Simulation summary

1. tetragonal FeRh₂Al₃ in P4/mmm, (110) surface, 4.1 Å thin film: PBEsol+DMFT largest lasting moment of a d shell in the paramagnet 1.802 μB, largest instantaneous moment of a d shell 2.277 μB
2. tetragonal Ti₄Fe₃Ir in P4/mmm: PBEsol+DMFT largest lasting moment of a d shell in the paramagnet 0.412 μB, largest instantaneous moment of a d shell 1.731 μB, mass enhancement of the quasiparticles 1.501